First-principles data

## Pd5Cu4Ge2Sb [P3m1]
PBEsol results
DOS within ~0.4 eV of E_F: 0.345 states/eV per atom

## Al3CoCu2LiScTi [Pm, No. 6]
r2SCAN results
DOS within ~0.2 eV of E_F: 0.608 states/eV per atom
G_H: 51.89 GPa
E_Hill: 133.6 GPa
polycrystalline Poisson's ratio ν (Hill average): 0.288
longitudinal wave velocity of the polycrystalline aggregate: 6.105 km/s
transverse sound velocity v_t of the polycrystalline aggregate: 3.333 km/s

## B4Mg [Pnma, No. 62], biaxially strained by +2.4% in the (100) plane, cell otherwise fixed
SevenNet-0 (machine-learned potential) results
ΔE vs. the undeformed cell: 12.59 meV atom⁻¹
avg. in-plane stress (+ = tension): 9.112 GPa

## Cd2HfTiO6 [R3], +3% uniaxial strain along [0001]
PBEsol results
calculated bandgap: 2.86 eV